Calculated properties

PBEsol at r²SCAN's lattice run on o-hafnia (Pca2₁), pair made of a substitutional carbon impurity at the oxygen site and a substitutional scandium impurity at the hafnium site, charge state +2, 3-fold coordinated O site, C1 symmetry finished: mean distance from C to 2 O neighbours (for the defect's C) = 1.398 Å
r²SCAN+rVV10//rev-vdW-DF2 run on solid-phase VF₅, chain structure, space group Pnma, 8 formula units per primitive cell (remark: the same calculation in rev-vdW-DF2 missed its lab check on differences between like compounds; melting and decomposition are ignored) finished: log10 of the vapor pressure in Pa (-175 °C) = -18.9, log10 of the vapor pressure in Pa (-125 °C) = -7.5, log10 of the vapor pressure in Pa (-75 °C) = -1.9, log10 of the vapor pressure in Pa (25 °C) = 3.5, sublimation temperature at a vapor pressure of 1 Torr = 264 K
harmonic transition-state theory on optB88-vdW//rev-vdW-DF2 run on TiSi₂(131) surface step SiF₄(ad) → SiF₃(ad) + F(ad) (Strukturbericht C54, Si/Ti-terminated, cell edges a < b < c) (remark: the same calculation in rev-vdW-DF2 missed its lab check on barriers; DFT didn't follow the whole path) finished: log10 of the forward rate constant in s⁻¹ (200 °C) = 10.2, log10 of the forward rate constant in s⁻¹ (300 °C) = 10.5, log10 of the forward rate constant in s⁻¹ (400 °C) = 10.8, log10 of the backward rate constant in s⁻¹ (300 °C, per site at unit coverages) = -1.4, log10 of the reaction probability per collision from the gas (300 °C) = -0.2
rev-vdW-DF2 run on the reaction Ni(CH3N(CH3)CH2CHN(CH3)CH3)* → Ni* + CH3N(CH3)CH2CHN(CH3)CH3* on Al-terminated NiAl(100) finished: Ni-N distance in the transition state (breaking bond) = 2.09 Å, magnitude of the transition state's imaginary frequency (rigid slab) = 28 cm-1, net Bader charge on the adsorbate in the transition state = -1.64 e, zero-point correction to the forward barrier = -0.03 eV
DD-r²SCAN run on zinc-blende ZnS (F-43m), Ag on Zn's site, net spin 1 μB at charge 0 and 0 μB at charge -1 (remark: such values missed their lab check) finished: vertical emission energy if radiative (electron capture at charge 0) = 2.87 eV, vertical photoionization energy (electron release from charge -1) = 3.37 eV, vertical emission energy if radiative (hole capture at charge -1) = 0.57 eV, vertical photoionization energy (hole release from charge 0) = 1.07 eV
PBE0-D3(BJ)//ωB97X-D3(BJ) run on the product complex of the gas-phase protolysis V(N(CH3)2)4 + N2H4 → V(N(CH3)2)3(NH2NH) + HN(CH3)2, doublet (remark: not checked against measurements) finished: enthalpy at 298 K relative to the separated reactants = -29.0 kJ/mol
r²SCAN+rVV10 run on (111)-oriented rock-salt SrO/BaO superlattice, 3/1 cation-layer stacking, stress-free, R3̄m symmetry, apc ≤ bpc ≤ cpc (remark: this method missed its lab check) finished: soft-mode frequency along a = 190 cm-1, soft-mode frequency along b = 190 cm-1, soft-mode frequency along c = 190 cm-1, soft-mode share of the ionic permittivity along a = 0.58, soft-mode share of the ionic permittivity along b = 0.58, soft-mode share of the ionic permittivity along c = 0.58
rev-vdW-DF2//r²SCAN+rVV10 run on amorphous InGaZnO₄ with a surface OH density of 6.9 nm⁻², reaction O-SiMe2(NMe2)* + H2O → O-SiMe2(OH)* + HNMe2 (co-reactant's ligand exchange; following O-H* + SiMe2(NMe2)2 → O-SiMe2(NMe2)* + HNMe2; the grafted Si is bonded to one O of the surface), 1.16 nm² surface cell (remark: not checked against measurements; one patch of a glass that a learned potential made) finished: adsorption energy before reaction (negative if bound) = -0.69 eV, reaction energy (from the separated reactants to the separated products) = -0.32 eV, reaction energy (from the separated reactants to the separated products, at the best site found) = -0.37 eV
r²SCAN run on Ga₂O₃ in the amorphous phase, O atom (bonded to 3 Ga; 3.64 Å from the defect) (the lower in shift of 2 such) at an O vacancy holding two H (charge +2; as one H on metal and a hydroxyl; the missing O was bonded to 3 Ga; nearest metals Ga at 1.9 Å, Ga at 2.3 Å, Ga at 2.5 Å, Ga at 2.7 Å and Ga at 2.9 Å) (remark: not checked against measurements; a learned potential made the glass; without the cell's charged background, about 0.2 eV higher per unit of positive charge; with the core hole its sign may differ) finished: initial-state O 1s binding-energy shift (relative to its element's mean in the defect-free film) = 0.02 eV, initial-state O 1s binding-energy shift (relative to the same atom without the defect) = -0.02 eV
ωB97M-V/SMD//B3LYP-D4 run on Si(OH)₂F-GeH₃ + HO₂⁻ reaction in aqueous solution (Si–Ge bond oxidation, SiGe cluster model), 3 more waters included explicitly, 1 mol dm⁻³ etchant, oxidation proceeds stepwise (remark: this method missed its lab check; the change with temperature is unreliable; the vibrations don't confirm a saddle; ωB97M-V's barriers for Ge and SiGe are far above those from measured etch rates) finished: Gibbs energy barrier at 80 °C (largest rise from the reactants or any minimum reached first) = 34.0 kJ/mol, log10 of the Eyring rate per bond in s⁻¹ (80 °C, 1 mol/L of etchant) = 7.8
RPBE at r²SCAN's lattice run on hexagonal gallium(III) nitride, pair made of a substitutional phosphorus impurity at the nitrogen site and fluorine at an interstitial site, charge -1, Cs symmetry, local vibrational mode: the highest of 9, mostly of atoms other than the defect's F (remark: the structure may be metastable in r2SCAN) finished: harmonic wavenumber = 797 cm-1
LAK on r²SCAN geometries run on amorphous In-Ga oxide (In:Ga = 2:1), O atom (bonded to 4 In; 3.54 Å from the defect) at an O vacancy (charge +2; the missing O was bonded to 2 In and 1 Ga; nearest metals In at 2.2 Å, In at 2.2 Å, Ga at 2.9 Å, In at 3.1 Å and Ga at 3.2 Å) (remark: such values missed their lab check; a learned potential made the glass) finished: quadrupole coupling C_Q of ¹⁷O = 2.80 MHz
r²SCAN on r²SCAN+rVV10 geometries run on bare MgO(100), surface O atom (bonded to 4 Mg, and to W of the adsorbate; 0.5 Å above the adsorbate-free surface's top heavy atom) beside intact adsorbed W(NtBu)2(NMe2)2, coverage 0.57 per nm² finished: Bader charge of O (ground state) = -1.54 e, Bader charge of O (with the core hole, counting its charge) = -0.92 e
rev-vdW-DF2 run on (0001) face of 4H-SiC with each surface silicon capped by a single OH group, band of the O-H stretch of hydrogen-bonded OH bonded to Si (9 modes per cell) at the reacting site before the step O-H* + MoO2Cl2 → O-MoO2Cl* + HCl, 1.0 nm² supercell (remark: an idealized termination) finished: harmonic wavenumber (intensity-weighted mean) = 3492 cm-1
RPBE//r²SCAN+rVV10 run on unpassivated InAs(110) surface, etch step CH3Cl(g) → CH3 (on 1 As) + Cl (on 1 In) (CH3Cl breaking its C-Cl bond), 1.57 nm² supercell (remark: not checked against measurements) finished: adsorption energy before reaction (negative if bound) = 0.03 eV, reaction energy (from the separated reactants to the product) = -0.76 eV
r²SCAN run on monoclinic zirconium dioxide, pair made of a substitutional calcium impurity at the zirconium site and a substitutional germanium impurity at the zirconium site, charge -2, atom: Ge with 6 O at 1.82 to 2.08 Å, part of the defect finished: Bader charge of Ge (ground state) = 2.48 e
transition-state theory on rev-vdW-DF2//r²SCAN+rVV10 run on Si0.5Ge0.5(100)-(2×1), with one F on each dimer atom, etch step (*Ge)GeF3 → *GeF + GeF2(g) (GeF2 leaving; once the site has reacted with 2 F2), 1.22 nm² cell (remark: r2SCAN+rVV10 missed its lab check on barriers; one random arrangement of the alloy; other bonds change too; the products lie above the transition state) finished: log10 of the rate constant of crossing the barrier in s⁻¹ (25 °C) = -1.1, log10 of the rate constant of crossing the barrier in s⁻¹ (250 °C) = 5.1, log10 of the rate constant of crossing the barrier in s⁻¹ (600 °C) = 8.5
G0W0@ωB97X-D3(BJ)//ωB97X-D3(BJ) run on gaseous SiH2(CF3), name: dihydrido(trifluoromethyl)silicon (remark: not checked against measurements) finished: binding energy of occupied level 7 (counted from the highest, with levels of like energy grouped) = 16.8 eV, binding energy of occupied level 8 (counted from the highest, with levels of like energy grouped) = 17.1 eV, binding energy of occupied level 9 (counted from the highest, with levels of like energy grouped) = 17.5 eV, binding energy of occupied level 10 (counted from the highest, with levels of like energy grouped) = 20.0 eV, binding energy of occupied level 11 (counted from the highest, with levels of like energy grouped) = 20.3 eV, binding energy of occupied level 12 (counted from the highest, with levels of like energy grouped) = 23.5 eV
r²SCAN molecular dynamics run on Si2N2O, recoiling O atom, sinoite structure, axes c < b < a, bonded to 2 Si, 200-atom cell at 0 K, kicked along [-0.15 1 0.99], 64° from pointing at a bonded neighbour, on a line that passes 0.7 Å from the O atom 3.3 Å ahead (remark: this method missed its lab check in oxides; from the kinematics of one head-on collision with a free atom) finished: minimum H ion energy to give the threshold recoil (for any lasting damage) = 67.3 eV, minimum He ion energy to give the threshold recoil (for any lasting damage) = 23.4 eV, minimum B ion energy to give the threshold recoil (for any lasting damage) = 15.6 eV, minimum F ion energy to give the threshold recoil (for any lasting damage) = 15.1 eV, minimum Ar ion energy to give the threshold recoil (for any lasting damage) = 18.4 eV, minimum As ion energy to give the threshold recoil (for any lasting damage) = 25.9 eV
LAK on r²SCAN geometries run on a-Ga-Zn-O (cation ratio Ga:Zn = 1:5), Zn atom (bonded to 4 O; 3.84 Å from the defect) at interstitial H (charge -1; as a hydroxyl; nearest metals Zn at 2.3 Å, Zn at 2.5 Å, Zn at 2.8 Å, Zn at 3.0 Å and Zn at 3.4 Å) (remark: such values missed their lab check; a learned potential made the glass; metals trap two of the electrons, and in HSE06 such forms are almost never as stable as charge +1; includes a lasting rearrangement of the glass) finished: quadrupole coupling C_Q of ⁶⁷Zn = 20.6 MHz
G0W0@ωB97X-D3(BJ)//ωB97X-D3(BJ) run on gaseous YCl3(SMe2), name: trichloro(dimethyl sulfide)yttrium (remark: not checked against measurements) finished: binding energy of occupied level 1 (counted from the highest, with levels of like energy grouped) = 11.0 eV, binding energy of occupied level 2 (counted from the highest, with levels of like energy grouped) = 11.2 eV, binding energy of occupied level 3 (counted from the highest, with levels of like energy grouped) = 11.4 eV, binding energy of occupied level 4 (counted from the highest, with levels of like energy grouped) = 12.0 eV, binding energy of occupied level 5 (counted from the highest, with levels of like energy grouped) = 12.4 eV, binding energy of occupied level 6 (counted from the highest, with levels of like energy grouped) = 13.1 eV
r²SCAN+rVV10 run on α-cristobalite SiO2(101) with 4.9 single silanols per nm², band of the Si-O stretch of OH bonded to Si (one mode per cell) at the reacting site after the step O-MoCl4* + H2S → O-MoCl3(SH)* + HCl (earlier: MoCl5 binds at O-H and loses Cl as HCl), 1.6 nm² cell (remark: such values missed their lab check in r2SCAN+rVV10; the product may have lower forms) finished: harmonic wavenumber = 905 cm-1, harmonic wavenumber with D in place of H = 919 cm-1
r²SCAN run on cubic yttria (Ia3̄), pair made of a substitutional aluminum impurity at the yttrium site and a substitutional hafnium impurity at the yttrium site, charge +1, C1 symmetry, local vibrational mode: the 2nd highest of 2 found about its light atoms, mostly of atoms other than the defect's Al (remark: the structure may be metastable in r2SCAN) finished: share of the mode's kinetic energy (on an O 1.82 Å from the defect's Al) = 0.49, share of the mode's kinetic energy (on an O 1.81 Å from the defect's Al) = 0.16, share of the mode's kinetic energy (on the defect's Al) = 0.10, share of the mode's kinetic energy (on an O 1.91 Å from the defect's Al) = 0.10
r²SCAN+rVV10 run on initially clean Rh(111) after adsorption of 5.4 I atoms per nm², surface unit cell of 0.75 nm² (remark: r2SCAN+rVV10's magnetism here may be an artefact; this method missed its lab check on level shifts) finished: work function = 4.34 eV, change in work function from the unmodified surface = -0.90 eV